{"compound": "double perovskite AgCs2AsBr6", "method": "PBEsol", "stiffness matrix element C44 [GPa]": 10.29, "Poisson's ratio from the Hill-averaged bulk and shear moduli": 0.320, "longitudinal sound velocity vl (polycrystalline) [km s⁻¹]": 3.067, "vt (polycrystal) [km s⁻¹]": 1.579, "Debye temperature ΘD from the average sound velocity [K]": 166.6}
{"compound": "monoclinic MoW3S4Te4", "space_group": "Pm", "system": "+3% uniaxial strain along [010]", "method": "r2SCAN+D3(BJ)", "mean atomic volume [Å³/atom]": 22.5}
{"compound": "cubic AuSb2", "space_group": "Fm-3m", "method": "optB88-vdW", "DOS near EF (about ±0.2 eV) [states/eV per atom]": 0.325, "Fermi velocity averaged over the Fermi surface [10⁵ m/s]": 11.15, "stiffness matrix element C11 [GPa]": 80.99, "stiffness matrix element C12 [GPa]": 67.14, "stiffness matrix element C44 [GPa]": -8.43}
{"compound": "Sr2FeNbO6", "space_group": "P4/mmm", "method": "PET-OMat-S (machine-learned potential)", "mean atomic volume [Å³/atom]": 13.2}